First-principles data

With r²SCAN, we obtain for an additional F atom in a-Ru72B28 (mean across models, saddle point controlling the easiest unbounded migration path) (remark: a learned potential made the glass) a first-neighbour distance of F of 2.00 angstrom and a F coordination number of 5.3.